Simulation summary

Calculations on calcium bromide chloride in P21/c, No. 14 (temperature: 300) with Boltzmann equation in PET-MAD, on a structure that the potential relaxed and DFT didn't yield an average lattice thermal conductivity at 300 K from the Boltzmann transport equation with a machine-learned potential of 1.29 W m⁻¹ K⁻¹, a κ_L along the highest-κ_L direction (BTE, MLIP, 300 K) of 1.42 W m⁻¹ K⁻¹, a min. principal κ_L (300 K, BTE, MLIP) of 1.17 W m⁻¹ K⁻¹, a lattice thermal conductivity anisotropy ratio κ_max/κ_min at 300 K (BTE, machine-learned potential) of 1.22, a mean phonon thermal conductivity κ_ph at 300 K for isotopically pure material (Boltzmann transport, machine-learned force field) of 1.30 W m⁻¹ K⁻¹ and a MLIP-predicted mean relative line width of the phonon modes at 300 K from the Peierls-Boltzmann equation of 4.2 %.

Calculations on LiSrP in P63/mmc, No. 194 with r2SCAN yield a maximum phonon frequency ω_max at the Gamma point (no NAC) of 409 cm⁻¹, a frequency of the lowest-lying optical mode of 93 cm⁻¹ and an RMS phonon frequency of 240 cm⁻¹.

Calculations on Pb2BiO2 in C2/m, No. 12 with rev-vdW-DF2 yield a mass per unit volume of 8.56 g/cm³ and a decomposition energy (negative if stable) of 34 meV atom⁻¹.

With GW (G₀W₀@r2SCAN), we obtain for PtTiO4 in Cmmm a calculated electronic band gap of 1.22 eV.